Calculated properties

Calculations on LiAgZnSiSe₄ [I-4] with DFT (LDA) yield a calculated band gap of 1.1 eV. Calculations on ordered Si₀.₂₅Ge₀.₇₅ [R3m] ((0001)-plane biaxial strain: +3%) with MACE-MPA-0 (machine-learned potential) yield a lowest optical phonon at the zone centre (negative if imaginary) of 58.26 cm⁻¹. Calculations on Cu3Au-type Mg₃In with DFT-r2SCAN yield a density of states within about 0.2 eV of the Fermi level of 0.368 states/eV per atom, a mean Fermi velocity of 10.89 10⁵ m/s, a Drude plasma energy (mean over directions) of 7.845 eV and a resistivity times mean free path, ρλ (mean over directions) of 9.554 10⁻¹⁶ Ω m². Calculations on Ba₄RhAsBrCl [P2/m] (+2% [010] uniaxial strain) with mTASK yield a calculated smallest direct gap of 2.033 eV.